DFT results

MS2 predicts that Cs4HfSnI12 in R-3m has a hole effective mass m_h* harmonically averaged over directions of 1.085 m0.

GFN1-xTB (tight binding) predicts that monoclinic Mo2 S7 Se1 W2 in Pm, No. 6 (-1% biaxial strain in the (001) plane) (remark: doubtful: it relaxed to a cell whose proportions differ from the given one's by over 8%) has a hole effective mass m_h* harmonically averaged over directions of 0.842 m0, a strain energy E_s of 2.295 meV/atom and a mean in-plane stress (negative in compression) of -2.151 GPa.

revPBE predicts that rhombohedral Bi1 Ga1 O3 in R3̄c, No. 167 has a hole effective mass m_h* harmonically averaged over directions of 0.988 m0.

LDA gives Ag2YInS4 in I-4 (remark: doubtful) a hole effective mass m_h* harmonically averaged over directions of 1.594 m0.

r2SCAN gives tetragonal Ca1 O6 Sn2 Sr1 in I4̄2m, No. 121 (remark: doubtful) a hole effective mass m_h* harmonically averaged over directions of 1.612 m0.

PBE predicts that Sr2TiSnO6 in Fm-3m (+2% biaxial strain in the (001) plane) has a hole effective mass m_h* harmonically averaged over directions of 1.177 m0, a strain energy E_s of 9.575 meV/atom and a mean in-plane stress (negative in compression) of 5.862 GPa.

PBE gives trigonal C1 Si1 in P3m1, No. 156 a hole effective mass m_h* harmonically averaged over directions of 0.563 m0. In experiments on C1 Si1 (6H, P63mc), the hole mass is 1 m_e (p-type, Hall measurements).

PBE predicts that rhombohedral B2 O6 Pb1 Si1 in R3̄, No. 148 has a hole effective mass m_h* harmonically averaged over directions of 1.533 m0.

LDA gives alpha-AlH₃ (-0.8% biaxial strain in the (0001) plane) (remark: doubtful) a hole effective mass m_h* harmonically averaged over directions of 1.171 m0.

PBEsol predicts that tetragonal PbTiO₃ in P4mm, No. 99 has a hole effective mass m_h* harmonically averaged over directions of 0.470 m0.

vdW-DF-C09 gives Hf3Ge3N8 in R3 (remark: doubtful) a hole effective mass m_h* harmonically averaged over directions of 1.675 m0.

PBEsol gives Al2AsP in R3m a hole effective mass m_h* harmonically averaged over directions of 0.277 m0, a polycrystalline shear modulus in the Voigt-Reuss-Hill approximation of 42.31 GPa, a VRH Young's modulus of 107.7 GPa, an elastic stiffness c11 of 143.9 GPa and an elastic stiffness c12 of 51.33 GPa.

LDA predicts that cubic La1 Na1 O6 Zr2 in Fm3̄m, No. 225 (remark: doubtful) has a hole effective mass m_h* harmonically averaged over directions of 1.422 m0.

r2SCAN+D3(BJ) predicts that trigonal Ga4 S1 Se3 in P3m1, No. 156 (+1.2% shear strain between [11-20] and [0001]) has a hole effective mass m_h* harmonically averaged over directions of 0.367 m0, a strain energy E_s of 0.082 meV/atom and a shear component of the stress tensor of 0.109 GPa.

PBE gives orthorhombic Bi1 Li2 Nb1 O6 in Amm2, No. 38 a hole effective mass m_h* harmonically averaged over directions of 3.275 m0.

PBE gives monoclinic O8 Sn1 Ti3 in C2/m, No. 12 (-1.2% biaxial strain in the (001) plane) a hole effective mass m_h* harmonically averaged over directions of 2.654 m0.

PBE+D3(BJ) predicts that Sc2SeTe2 in R3m has a hole effective mass m_h* harmonically averaged over directions of 0.251 m0, a polycrystalline shear modulus in the Voigt-Reuss-Hill approximation of 21.56 GPa, a VRH Young's modulus of 53.79 GPa, an elastic stiffness c11 of 83.98 GPa and an elastic stiffness c12 of 21.44 GPa.

MS2 predicts that rhombohedral Al1 Ga2 O6 Sc1 in R3, No. 146 (remark: doubtful) has a hole effective mass m_h* harmonically averaged over directions of 1.797 m0.

PBE gives Pb4Al2TaNbO12 in I4/mmm a hole effective mass m_h* harmonically averaged over directions of 0.491 m0, a polycrystalline shear modulus in the Voigt-Reuss-Hill approximation of 99.15 GPa, a VRH Young's modulus of 249.5 GPa, an elastic stiffness c11 of 314.5 GPa and an elastic stiffness c12 of 106.2 GPa.

PBEsol gives monoclinic Al6 As5 P1 in Pm, No. 6 (-4.5% biaxial strain in the (001) plane) a hole effective mass m_h* harmonically averaged over directions of 0.266 m0, a strain energy E_s of 50.06 meV/atom and a mean in-plane stress (negative in compression) of -8.316 GPa.

r2SCAN predicts that CdZn3S2Te2 in P-4m2 (+1.6% biaxial strain in the (001) plane) has a hole effective mass m_h* harmonically averaged over directions of 0.290 m0.

PBEsol predicts that rhombohedral Hf1 N8 Si5 in R3̄m, No. 166 has a hole effective mass m_h* harmonically averaged over directions of 0.614 m0, a polycrystalline shear modulus in the Voigt-Reuss-Hill approximation of 191.8 GPa, a VRH Young's modulus of 464.9 GPa, an elastic stiffness c11 of 558.9 GPa and an elastic stiffness c12 of 142.9 GPa.

LDA gives monoclinic O8 Si3 Ti1 in C2/m, No. 12 (+2.25% biaxial strain in the (010) plane) a hole effective mass m_h* harmonically averaged over directions of 1.764 m0.

PBEsol predicts that orthorhombic O5 Ta2 in Pmmn, No. 59 has a hole effective mass m_h* harmonically averaged over directions of 2.165 m0.